Simulation summary

formula  symmetry  case  method  theoretical widest gap near the Fermi level [eV]  theoretical gap between filled and empty levels [eV]
K6Pt3Ge2C16N18  P1  close pair  DFT (PBEsol)  2.733  2.733